crystal  symmetry  method  DOS near EF (about ±0.2 eV) [states/eV per atom]  intraband plasma frequency ωp (isotropic average) [eV]  ⟨ρλ⟩ (orientational average) [10⁻¹⁶ Ω m²]
ordered W0.5Mo0.5Ge0.5Si1.5  Amm2  r2SCAN  0.078  2.445  56.63